## corundum (Al₂O₃), Hf_Al-F_O complex, charge 0, atom: O with 2 Al at 1.77 to 1.79 Å and 1 Hf at 2.05 Å, 2.0 Å from the defect
r²SCAN ΔSCF results
remark: such values missed their lab check
core-level O 1s binding-energy shift (relative to the perfect crystal): -1.13 eV
initial-state part of the O 1s shift (relative to the perfect crystal): -0.73 eV
final-state (screening) part of the O 1s shift (relative to the perfect crystal): -0.40 eV